DFT results

At the HSE06 on r²SCAN geometries level, a Zn atom (bonded to 4 O; 3.67 Å from the defect) at an O vacancy holding one H (charge +1; as H on metal; the missing O was bonded to 2 In and 1 Ga; nearest metals Ga at 1.8 Å, In at 2.5 Å, In at 2.5 Å, Zn at 3.2 Å and In at 3.6 Å) in amorphous phase of In-Ga-Zn-O with 5:1:6 cation stoichiometry (remark: such values missed their lab check; a learned potential made the glass) shows a quadrupole coupling C_Q of ⁶⁷Zn of 19.6 MHz.
According to LAK on r²SCAN geometries, a Zn atom (bonded to 4 O; 2.53 Å from the defect) at interstitial H (charge +1; as a hydroxyl; nearest metals Zn at 2.3 Å, Zn at 2.4 Å, Ga at 2.5 Å, Zn at 2.5 Å and Zn at 2.5 Å) in amorphous ternary oxide containing gallium and zinc in a mole ratio of 1 to 2 (remark: such values missed their lab check; a learned potential made the glass) has a quadrupole coupling C_Q of ⁶⁷Zn of 24.3 MHz.
According to r2SCAN meta-GGA, a Zn atom (bonded to 4 O; 3.63 Å from the defect) at an O vacancy (charge +2; the missing O was bonded to 1 Ga and 2 Zn; nearest metals Zn at 2.0 Å, Zn at 2.7 Å, Ga at 2.7 Å, Zn at 2.8 Å and Zn at 3.0 Å) in amorphous ternary oxide containing gallium and zinc in a mole ratio of 1 to 5 (remark: such values missed their lab check; a learned potential made the glass; includes a lasting rearrangement of the glass) has a quadrupole coupling C_Q of ⁶⁷Zn of 41.0 MHz and a field-gradient asymmetry η of 0.70.
According to HSE06 on r²SCAN geometries, a Zn atom (bonded to 4 O; 3.71 Å from the defect) at an O vacancy (charge +2; the missing O was bonded to 1 In and 3 Zn; nearest metals Zn at 2.4 Å, In at 2.4 Å, Zn at 2.5 Å, Zn at 2.7 Å and Zn at 2.9 Å) in amorphous In-Zn oxide (In:Zn = 1:3) (remark: such values missed their lab check; a learned potential made the glass) has a quadrupole coupling C_Q of ⁶⁷Zn of 17.1 MHz.
At the r2SCAN meta-GGA level, a Zn atom (bonded to 3 O; to 4 O without the defect; 1.63 Å from the defect) at an O vacancy with one H 2.9 Å away (charge -1; as H on metal; the missing O was bonded to 1 In and 3 Zn; the metals nearest to the vacant site are Zn at 1.5 Å, Zn at 1.6 Å, Zn at 1.9 Å, In at 2.7 Å and In at 2.9 Å) in amorphous ternary oxide containing indium and zinc in a mole ratio of 1 to 2 (remark: such values missed their lab check; a learned potential made the glass; metals trap two of the electrons, and in HSE06 such forms are almost never as stable as charge +1) shows a quadrupole coupling C_Q of ⁶⁷Zn of 10.0 MHz and a field-gradient asymmetry η of 0.69.
According to LAK on r²SCAN geometries, a Zn atom (bonded to 4 O; 2.40 Å from the defect) at interstitial H (charge -1; as a hydroxyl; nearest metals Zn at 2.4 Å, Zn at 2.4 Å, Zn at 2.5 Å, Zn at 2.6 Å and Zn at 2.6 Å) in amorphous ternary oxide containing indium and zinc in a mole ratio of 1 to 5 (remark: such values missed their lab check; a learned potential made the glass; it may ionize in a larger cell; metals trap two of the electrons, and in HSE06 such forms are almost never as stable as charge +1; includes a lasting rearrangement of the glass) has a quadrupole coupling C_Q of ⁶⁷Zn of 13.3 MHz.
At the r2SCAN meta-GGA level, a Zn atom (bonded to 5 O; to 4 O without the defect; 3.44 Å from the defect) at an O vacancy (charge +2; the missing O was bonded to 1 In and 3 Zn; nearest metals Zn at 2.0 Å, Zn at 2.0 Å, In at 2.4 Å, Zn at 2.5 Å and Zn at 2.9 Å) in amorphous phase of In-Ga-Zn-O with 1:3:6 cation stoichiometry (remark: such values missed their lab check; a learned potential made the glass) shows a quadrupole coupling C_Q of ⁶⁷Zn of -17.3 MHz and a field-gradient asymmetry η of 0.72.
According to LAK on r²SCAN geometries, a Zn atom (with a share of the trapped electrons; neighbours O at 1.99, 2.03 and 2.13 Å; nearest metal Zn at 2.63 Å; 1.54 Å from the defect) at an O vacancy (charge 0; the missing O was bonded to 1 Ga and 3 Zn; nearest metals Zn at 1.5 Å, Zn at 1.6 Å, Zn at 1.9 Å, Ga at 1.9 Å and Zn at 3.7 Å) in amorphous Ga-Zn oxide (Ga:Zn = 1:1) (remark: such values missed their lab check; a learned potential made the glass) has a quadrupole coupling C_Q of ⁶⁷Zn of 24.0 MHz and a field-gradient asymmetry η of 0.56.
At the r2SCAN meta-GGA level, a Zn atom (bonded to 4 O; 3.65 Å from the defect) at an O vacancy (charge +2; the missing O was bonded to 1 In, 1 Ga and 2 Zn; nearest metals Zn at 2.2 Å, Ga at 2.3 Å, Zn at 2.4 Å, In at 2.6 Å and Zn at 3.4 Å) in amorphous phase of In-Ga-Zn-O with 2:1:3 cation stoichiometry (remark: such values missed their lab check; a learned potential made the glass) shows a quadrupole coupling C_Q of ⁶⁷Zn of 34.9 MHz and a field-gradient asymmetry η of 0.19.
At the r2SCAN meta-GGA level, a Zn atom (bonded to 4 O; 4.00 Å from the defect) at an O vacancy with one H 2.3 Å away (charge -1; as H on metal; the missing O was bonded to 2 Ga and 1 Zn; the metals nearest to the vacant site are Zn at 1.2 Å, Ga at 1.7 Å, Ga at 2.5 Å, Ga at 3.0 Å and Ga at 3.1 Å) in amorphous ternary oxide containing gallium and zinc in a mole ratio of 2 to 1 (remark: such values missed their lab check; a learned potential made the glass; metals trap two of the electrons) shows a quadrupole coupling C_Q of ⁶⁷Zn of 51.6 MHz and a field-gradient asymmetry η of 0.42.
According to r2SCAN meta-GGA, a Zn atom (bonded to 5 O; 3.69 Å from the defect) at interstitial H (charge -1; as H on metal; nearest metals Zn at 1.6 Å, Ga at 1.7 Å, Ga at 3.0 Å, Ga at 3.1 Å and Ga at 3.6 Å) in amorphous ternary oxide containing gallium and zinc in a mole ratio of 5 to 1 (remark: such values missed their lab check; a learned potential made the glass; usually not the lowest form at this charge) has a quadrupole coupling C_Q of ⁶⁷Zn of 18.0 MHz and a field-gradient asymmetry η of 0.58.